Al2 Co3 Cu1 (P3m1, no. 156), pressurized to 4.5 GPa
functional: optB86b-vdW
remark: doubtful
D(E) averaged from about 0.2 eV below to about 0.2 eV above E_F: 0.971 states/eV per atom
spin polarization P close to the Fermi level: -16.97 %
max. atomic spin moment m_s: 1.099 Bohr magnetons

1T-tantalum ditelluride (P-3m1, no. 164)
functional: optB88-vdW
D(E) averaged from about 0.2 eV below to about 0.2 eV above E_F: 0.642 states/eV per atom
Fermi velocity averaged over the Fermi surface: 4.730 10⁵ m/s

In1 S1 Sc2 (R-3m, no. 166), [1-100] axis strained uniaxially by +3%
functional: LDA
D(E) averaged from about 0.2 eV below to about 0.2 eV above E_F: 0.491 states/eV per atom
Fermi velocity averaged over the Fermi surface: 3.951 10⁵ m/s
energy relative to the unstrained structure: 5.654 meV/atom
uniaxial stress (tension positive): 3.003 GPa

Bi2 P2 Ti3 Zr1 (P3m1, no. 156), in the Hf3ZrBi2P2 lattice
functional: PBEsol
D(E) averaged from about 0.2 eV below to about 0.2 eV above E_F: 0.459 states/eV per atom
Voigt–Reuss–Hill shear modulus: 49.36 GPa
E_VRH: 120.5 GPa
elastic constant C11: 125.8 GPa
elastic constant C12: 45.61 GPa
elastic constant C13: 46.07 GPa

B1 Fe6 P2 (P-62m, no. 189), FM state
functional: HSE06
D(E) averaged from about 0.2 eV below to about 0.2 eV above E_F: 0.225 states/eV per atom
spin polarization P close to the Fermi level: -24.22 %
max. atomic spin moment m_s: 2.875 Bohr magnetons

Ag1 F4 Pd1 (C2/m, no. 12)
functional: PBEsol
D(E) averaged from about 0.2 eV below to about 0.2 eV above E_F: 0.435 states/eV per atom
Voigt–Reuss–Hill shear modulus: 12.65 GPa
E_VRH: 35.73 GPa
ν_VRH: 0.413
polycrystalline longitudinal sound velocity: 3.912 km/s
speed of sound (shear waves, polycrystal): 1.508 km/s

Fe2 Ni1 (Immm, no. 71), (010) biaxial strain, ε = +1%
functional: PBEsol
D(E) averaged from about 0.2 eV below to about 0.2 eV above E_F: 0.817 states/eV per atom
Fermi velocity averaged over the Fermi surface: 3.126 10⁵ m/s
spin polarization P close to the Fermi level: -55.98 %
max. atomic spin moment m_s: 2.592 Bohr magnetons
energy relative to the unstrained structure: 0.620 meV/atom
average in-plane stress (tensile positive): 0.991 GPa

Mo1 Ni7 (P-6m2, no. 187)
functional: WC
D(E) averaged from about 0.2 eV below to about 0.2 eV above E_F: 1.185 states/eV per atom

Sc2Cu2In (P4/mbm)
functional: r2SCAN
D(E) averaged from about 0.2 eV below to about 0.2 eV above E_F: 0.651 states/eV per atom

Au4 Li3 (Immm, no. 71)
functional: optB88-vdW
D(E) averaged from about 0.2 eV below to about 0.2 eV above E_F: 0.236 states/eV per atom

Al1 Cu2 Rh1 (Pmm2, no. 25), (001) biaxial strain, ε = -1%
functional: PBEsol
D(E) averaged from about 0.2 eV below to about 0.2 eV above E_F: 0.406 states/eV per atom
energy relative to the unstrained structure: 2.421 meV/atom
average in-plane stress (tensile positive): -3.036 GPa

Cu1 Ni2 Zr3 (Cmmm, no. 65)
functional: LDA
D(E) averaged from about 0.2 eV below to about 0.2 eV above E_F: 1.121 states/eV per atom

ZrRh6Al (P4/mmm)
functional: r2SCAN
D(E) averaged from about 0.2 eV below to about 0.2 eV above E_F: 0.735 states/eV per atom

L21 TiCu2Al, in the TiIr2Al lattice
functional: r2SCAN
D(E) averaged from about 0.2 eV below to about 0.2 eV above E_F: 0.414 states/eV per atom
Fermi velocity averaged over the Fermi surface: 5.209 10⁵ m/s

Ni3 Pt1 (I4/mmm, no. 139)
functional: PBEsol+SOC
D(E) averaged from about 0.2 eV below to about 0.2 eV above E_F: 1.633 states/eV per atom
max. atomic spin moment m_s: 0.671 Bohr magnetons
largest orbital moment magnitude on any atom: 0.101 Bohr magnetons

PdCo2Sn4 (C2/m), -0.8% biaxial strain in the (100) plane
functional: HSE06
D(E) averaged from about 0.2 eV below to about 0.2 eV above E_F: 0.372 states/eV per atom

Co4 Eu1 P3 (P4/mmm, no. 123), (001) biaxial strain, ε = -2%
functional: HSE06
D(E) averaged from about 0.2 eV below to about 0.2 eV above E_F: 0.291 states/eV per atom
spin polarization P close to the Fermi level: 12.04 %
max. atomic spin moment m_s: 6.913 Bohr magnetons
energy relative to the unstrained structure: 11.53 meV/atom
average in-plane stress (tensile positive): -6.886 GPa

Ag2 Al3 Ni1 (P3m1, no. 156), in the NiAg2In3 lattice
functional: optPBE-vdW
D(E) averaged from about 0.2 eV below to about 0.2 eV above E_F: 0.445 states/eV per atom

Au4 Ca1 Mg1 (F-43m, no. 216)
functional: r2SCAN
D(E) averaged from about 0.2 eV below to about 0.2 eV above E_F: 0.519 states/eV per atom

Ru2 V3 (P4/mmm, no. 123), (110) biaxial strain, ε = +1%
functional: MVS
D(E) averaged from about 0.2 eV below to about 0.2 eV above E_F: 1.147 states/eV per atom

iridium diboride (IrB2) (Pmmn, no. 59), pressurized to 20 GPa
functional: WC
D(E) averaged from about 0.2 eV below to about 0.2 eV above E_F: 0.257 states/eV per atom

Hf2S (P63/mmc), -1.6% uniaxial strain along [1-100]
functional: HSE06
remark: doubtful
D(E) averaged from about 0.2 eV below to about 0.2 eV above E_F: 0.349 states/eV per atom

L12 trinickel silicide, (110) biaxial strain, ε = -2%
functional: MS-PBEl
D(E) averaged from about 0.2 eV below to about 0.2 eV above E_F: 0.533 states/eV per atom
Fermi velocity averaged over the Fermi surface: 1.684 10⁵ m/s
energy relative to the unstrained structure: 12.13 meV/atom
average in-plane stress (tensile positive): -9.538 GPa

TiVInC (P63mc)
functional: HSE03
D(E) averaged from about 0.2 eV below to about 0.2 eV above E_F: 0.391 states/eV per atom

Co1 F6 Rh1 (R-3, no. 148)
functional: LDA+U
D(E) averaged from about 0.2 eV below to about 0.2 eV above E_F: 0.772 states/eV per atom
spin polarization P close to the Fermi level: -70.16 %
max. atomic spin moment m_s: 2.872 Bohr magnetons

Si2 Ti2 V1 (P4/mbm, no. 127)
functional: LDA
D(E) averaged from about 0.2 eV below to about 0.2 eV above E_F: 0.564 states/eV per atom

HfPtSe2Te2 (P-3m1)
functional: rev-vdW-DF2
D(E) averaged from about 0.2 eV below to about 0.2 eV above E_F: 0.224 states/eV per atom

Al1 Fe1 Tl1 (I4mm, no. 107), in the FeGeAl lattice
functional: PBEsol+SOC
D(E) averaged from about 0.2 eV below to about 0.2 eV above E_F: 0.613 states/eV per atom

Co3 Hf2 Ni1 Si4 (P-4m2, no. 115)
functional: LDA
D(E) averaged from about 0.2 eV below to about 0.2 eV above E_F: 0.688 states/eV per atom
Voigt–Reuss–Hill shear modulus: 107.4 GPa
E_VRH: 275.8 GPa
elastic constant C11: 323.2 GPa
elastic constant C12: 138.5 GPa
elastic constant C13: 158.8 GPa

SrN (C2/m), +6.75% shear strain between [100] and [010]
functional: PBEsol
D(E) averaged from about 0.2 eV below to about 0.2 eV above E_F: 0.520 states/eV per atom
energy relative to the unstrained structure: 6.002 meV/atom
stress in shear: 1.372 GPa

fluorite-type AuIn2
functional: OFR2
remark: doubtful: the k-mesh, or the interpolation on it, may be too coarse
D(E) averaged from about 0.2 eV below to about 0.2 eV above E_F: 0.342 states/eV per atom
Fermi velocity averaged over the Fermi surface: 11.63 10⁵ m/s

WCo2 (C2/m), at 12 GPa
functional: r2SCAN
D(E) averaged from about 0.2 eV below to about 0.2 eV above E_F: 0.967 states/eV per atom